Simulation summary

We ran DD-RSH-CAM on Ga2AlBP4 (Amm2) (-4.5% uniaxial strain along [010]) and found that its calculated band-gap energy is 1.32 eV.
When rock salt PbSe (Fm-3m) (applied [110]–[001] shear of +3%) is calculated with HSE06, the calculated band-gap energy is 0.57 eV. Experiment gives unstrained PbSe (Fm-3m) a band gap of 0.28 eV (300 K, direct).